Computed values

Formula; System; Method; Remark; Result
InGaZnO4 in the amorphous state; "O atom (bonded to 2 In and 1 Ga; 3.44 Å from the defect) at interstitial H (charge +1; as a hydroxyl; nearest metals Zn at 2.2 Å, Ga at 2.4 Å, In at 2.7 Å, Ga at 2.8 Å and In at 2.9 Å)"; LAK on r2SCAN geometries; "such values missed their lab check; a learned potential made the glass"; oxygen-17 quadrupolar coupling C_Q 5.49 MHz
amorphous InZnO_x (In/Zn = 1/3); "O atom (bonded to 1 In and 3 Zn; 2.74 Å from the defect) at interstitial H (charge -1; as H on metal; nearest metals Zn at 1.6 Å, Zn at 1.9 Å, In at 2.7 Å, Zn at 2.9 Å and Zn at 2.9 Å)"; r²SCAN; "such values missed their lab check; a learned potential made the glass; usually not the lowest form at this charge; includes a lasting rearrangement of the glass"; "oxygen-17 quadrupolar coupling C_Q -2.87 MHz; asymmetry parameter η of the electric field gradient tensor 0.36"
amorphous In-Ga-Zn oxide (In:Ga:Zn = 5:1:3); "O atom (bonded to 3 In and 1 Zn; 2.91 Å from the defect) at interstitial H (charge +1; as a hydroxyl; nearest metals In at 2.5 Å, In at 2.5 Å, In at 3.0 Å, In at 3.0 Å and In at 3.0 Å)"; HSE06 on r2SCAN geometries; "such values missed their lab check; a learned potential made the glass"; oxygen-17 quadrupolar coupling C_Q 2.89 MHz
amorphous InGaO_x (In/Ga = 1/1); "O atom (bonded to 3 In; 3.11 Å from the defect) at an O vacancy holding two H (charge 0; as two H on metals; the missing O was bonded to 2 In and 1 Ga; nearest metals Ga at 1.9 Å, In at 2.1 Å, In at 2.2 Å, Ga at 3.6 Å and In at 3.7 Å)"; r²SCAN; "such values missed their lab check; a learned potential made the glass"; "oxygen-17 quadrupolar coupling C_Q 5.92 MHz; asymmetry parameter η of the electric field gradient tensor 0.41"
amorphous In-Ga-Zn-O (In:Ga:Zn = 4:1:1); "O atom (bonded to 3 In and 1 Ga; 2.57 Å from the defect) at an O vacancy holding two H (charge 0; as two H on metals; the missing O was bonded to 4 In; nearest metals In at 2.2 Å, In at 2.2 Å, In at 2.2 Å, In at 2.3 Å and In at 3.7 Å)"; r²SCAN; "such values missed their lab check; a learned potential made the glass; includes a lasting rearrangement of the glass"; "oxygen-17 quadrupolar coupling C_Q -2.38 MHz; asymmetry parameter η of the electric field gradient tensor 0.27"
amorphous In-Ga-Zn oxide (In:Ga:Zn = 2:3:1); "O atom (bonded to 1 In and 2 Ga; to 1 In, 2 Ga and 1 Zn without the defect; 2.12 Å from the defect) at an O vacancy (charge +2; the missing O was bonded to 1 In and 2 Ga; nearest metals In at 2.1 Å, Ga at 2.3 Å, Ga at 2.5 Å, Ga at 2.6 Å and Ga at 3.5 Å)"; r²SCAN; "such values missed their lab check; a learned potential made the glass"; "oxygen-17 quadrupolar coupling C_Q 3.86 MHz; asymmetry parameter η of the electric field gradient tensor 0.86"
amorphous In-Ga-Zn-O (In:Ga:Zn = 1:1:2); "O atom (bonded to 1 Ga and 2 Zn; 3.70 Å from the defect) at an O vacancy (charge 0; the missing O was bonded to 1 In, 1 Ga and 2 Zn; nearest metals In at 1.5 Å, Zn at 2.2 Å, Zn at 2.3 Å, Ga at 2.7 Å and Zn at 3.5 Å)"; HSE06 on r2SCAN geometries; "such values missed their lab check; a learned potential made the glass"; oxygen-17 quadrupolar coupling C_Q 4.58 MHz
amorphous In-Ga-Zn-O (In:Ga:Zn = 4:2:3); "O atom (bonded to 1 In, 2 Ga and 1 Zn; 3.18 Å from the defect) at an O vacancy holding two H (charge +2; as one H on metal and a hydroxyl; the missing O was bonded to 3 In; nearest metals In at 2.0 Å, In at 2.2 Å, In at 2.2 Å, Ga at 3.0 Å and Zn at 3.1 Å)"; LAK on r2SCAN geometries; "such values missed their lab check; a learned potential made the glass"; oxygen-17 quadrupolar coupling C_Q -1.60 MHz
amorphous In-Ga-Zn oxide (In:Ga:Zn = 1:1:4); "O atom (bonded to 1 In, 1 Ga and 1 Zn; 2.84 Å from the defect) at interstitial H (charge -1; as H on metal; nearest metals Ga at 1.5 Å, In at 2.3 Å, Zn at 2.5 Å, Zn at 2.5 Å and Zn at 3.1 Å)"; r²SCAN; "such values missed their lab check; a learned potential made the glass; usually not the lowest form at this charge; includes a lasting rearrangement of the glass"; "oxygen-17 quadrupolar coupling C_Q 3.22 MHz; asymmetry parameter η of the electric field gradient tensor 0.78"
amorphous In-Ga-Zn-O (In:Ga:Zn = 5:1:6); O atom (bonded to 3 In and 1 Ga at 1.87 to 2.61 Å), defect-free, quenched sample 1; HSE06 on r2SCAN geometries; "such values missed their lab check; a learned potential made the glass"; oxygen-17 quadrupolar coupling C_Q 3.62 MHz
amorphous In-Ga-Zn oxide (In:Ga:Zn = 2:1:1); O atom (bonded to 1 In and 2 Ga at 1.86 to 2.05 Å), defect-free, quenched sample 7; r²SCAN; "such values missed their lab check; a learned potential made the glass"; "oxygen-17 quadrupolar coupling C_Q 6.50 MHz; asymmetry parameter η of the electric field gradient tensor 0.26"
In2O3 in the amorphous state; "O atom (bonded to 3 In; 2.59 Å from the defect) at interstitial H (charge -1; as H on metal; nearest metals In at 1.8 Å, In at 2.0 Å, In at 2.8 Å, In at 3.2 Å and In at 3.3 Å)"; r²SCAN; "such values missed their lab check; a learned potential made the glass; usually not the lowest form at this charge"; "oxygen-17 quadrupolar coupling C_Q 5.55 MHz; asymmetry parameter η of the electric field gradient tensor 0.31"
Ga2O3 in the amorphous state; O atom (bonded to 3 Ga at 1.86 to 2.02 Å), defect-free, quenched sample 4; LAK on r2SCAN geometries; "such values missed their lab check; a learned potential made the glass"; oxygen-17 quadrupolar coupling C_Q 5.52 MHz
amorphous In-Ga-Zn-O (In:Ga:Zn = 3:1:1); O atom (bonded to 1 In and 3 Zn at 1.92 to 2.22 Å), defect-free, quenched sample 2; r²SCAN; "such values missed their lab check; a learned potential made the glass"; "oxygen-17 quadrupolar coupling C_Q 1.40 MHz; asymmetry parameter η of the electric field gradient tensor 0.89"
amorphous In-Ga-Zn-O (In:Ga:Zn = 1:3:2); "O atom (bonded to 2 Ga and 1 Zn; 3.10 Å from the defect) at an O vacancy (charge +2; the missing O was bonded to 3 Ga; nearest metals Ga at 1.9 Å, Ga at 1.9 Å, Ga at 2.4 Å, Zn at 2.7 Å and Zn at 3.1 Å)"; r²SCAN; "such values missed their lab check; a learned potential made the glass"; "oxygen-17 quadrupolar coupling C_Q 4.92 MHz; asymmetry parameter η of the electric field gradient tensor 0.32"
amorphous In-Ga-Zn oxide (In:Ga:Zn = 3:1:2); O atom (bonded to 4 In at 2.06 to 2.36 Å), defect-free, quenched sample 6; r2SCAN with semicore states; "such values missed their lab check; a learned potential made the glass"; oxygen-17 quadrupolar coupling C_Q 2.06 MHz